DFT results

| Compound | Space group | Functional | Remark | SnGeO₄–SnSiO₄ mixing energy (Cmmm endmembers as reference) [meV/atom] |
|---|---|---|---|---|
| Sn2SiGeO8 | Immm | HSEsol | doubtful: it includes the strain energy of another functional's geometry | 3.779 |